Simulation summary

* CoPtB2 (C2/m): r2SCAN meta-GGA mean distance from Pt to its 7 nearest neighbours 2.332 Å
* NiPtBi₃ (P2₁/m): r2SCAN meta-GGA mean distance from Pt to its 7 nearest neighbours 2.894 Å
* Zr3Pd3PtAs4 (Cm): HSE06 hybrid DFT mean distance from Pt to its 7 nearest neighbours 2.619 Å, mean distance from Pd to its 7 nearest neighbours 2.622 Å